Formula, Case, Theory, Remark, Result
bare Ru(0001) surface, "reaction [C2H5O]* + Hf(OtBu)4 → OtBu* + [C2H5O]Hf(OtBu)3 (Hf(OtBu)4 = tetrakis(tert-butoxo)hafnium) at a full inhibitor layer of ethanol (bound by EtOH → C2H5O* + ½ H2; 5.7 per nm²), less one molecule per cell,, in-plane cell area 1.57 nm²", rev-vdW-DF2//r2SCAN+rVV10, not checked against measurements, reaction energy (from the separated reactants to the adsorbed products) 0.50 eV
bare Mo(110) surface, "reaction SiMe(NMe2)3 → C7H20N3Si* + H* (by C-H scission; SiMe(NMe2)3 = tris(dimethylamino)(methyl)silane), in-plane cell area 1.12 nm²", r2SCAN+rVV10, not checked against measurements, "reaction energy (from the separated reactants to the adsorbed products, with the surface annealed) -2.69 eV"
"OH-terminated α-cristobalite SiO2(101), 4.9 single SiOH/nm²", "reaction O-Hf(MeCp)2(OMe)* → O-HfH(MeCp)2* + H2C=O (β-hydride elimination; following O-H* + Hf(MeCp)2Me(OMe) → O-Hf(MeCp)2(OMe)* + CH4; the grafted Hf is bonded to one O of the surface), in-plane supercell area 1.63 nm²", ωB97M-V//r2SCAN+rVV10, not checked against measurements, "reaction energy (to the separated products) 2.54 eV; reaction energy (to the adsorbed products, before desorption) 2.30 eV; desorption energy of the gaseous product 0.24 eV"